Crystal & Space group & Case & Theory & Result \\
\hline
GaPO$_4$ & No. 20 & - & r2SCAN meta-GGA & depth of the self-trapped hole's level 2.44 eV; hole self-trapping energy 0.875 eV \\
BeHf$_6$N$_4$ & No. 166 & - & r2SCAN meta-GGA & formation energy -1.4 eV per atom \\
Pt$_9$Ga$_3$B$_4$ & No. 190 & - & r2SCAN meta-GGA & shear modulus 60 GPa; Young's modulus 164 GPa \\
ordered Mg$_{0.75}$Zn$_{0.25}$Se & No. 31 & - & r2SCAN+rVV10 & calculated least direct gap 2.96 eV \\
M'-type YTaO$_4$ & - & - & r2SCAN meta-GGA & energy of a vacancy of O in a face 6.43 eV \\
SnNbS$_2$(0001) slab & No. 194 & - & RPBE & adsorption energy of OH by RPBE 0.29 eV \\
CaGe$_3$S$_4$ & No. 6 & - & r2SCAN+rVV10 & calculated band gap 0.8 eV \\
Y4ZrN5 & I4/m & - & r2SCAN meta-GGA & formation energy -2.0 eV per atom \\
Lu5Si3C & P63/mcm & (10-12) surface & r2SCAN meta-GGA & surface energy 1.3 J/m² \\
LiGe$_2$N$_3$ & No. 36 & - & r2SCAN meta-GGA & volume 11 Å³ per atom \\
V$_3$AsN & No. 63 & - & r2SCAN meta-GGA & volume 12 Å³ per atom \\
Lu$_3$SbO$_7$ & No. 63 & - & HSE06 hybrid DFT & calculated least direct gap 4.93 eV \\